{"formula": "TiTaMoAl", "sg": "P4mm", "xc": "DFT (PBEsol)", "θD from the mean sound velocity [K]": 388.4}
{"formula": "BaMo2F8", "sg": "Immm", "xc": "DFT (PBEsol)", "remark": "not the ground state", "θD from the mean sound velocity [K]": 292.4}
{"formula": "Y2ScAg", "sg": "P4/mmm", "xc": "DFT (PBEsol)", "θD from the mean sound velocity [K]": 235.2}
{"formula": "KNaBeGeCl6", "sg": "R3", "xc": "MACE-MPA-0 (machine-learned potential)", "θD from the mean sound velocity [K]": 165.1}
{"formula": "Sr3Ca3V4O14", "sg": "Cmmm", "xc": "PET-OMAD-S (machine-learned potential)", "θD from the mean sound velocity [K]": 630.8}
{"formula": "Ru2AgCu3", "sg": "Amm2", "xc": "DFT (PBEsol)", "θD from the mean sound velocity [K]": 316.7}
{"formula": "Sc4N2O3", "sg": "C2/m", "xc": "MACE-MPA-0+D3(BJ) (machine-learned potential)", "θD from the mean sound velocity [K]": 674.0}
{"formula": "TiPtCo2", "sg": "P21/m", "xc": "PET-OMat-S (machine-learned potential)", "θD from the mean sound velocity [K]": 364.3}